PBE gives tin antimonide in P-6m2, hexagonal an energy of formation of 0.1 eV per atom.
r²SCAN predicts that AgCuO in P4_322, tetragonal (remark: doubtful) has an energy of formation of -0.4 eV per atom.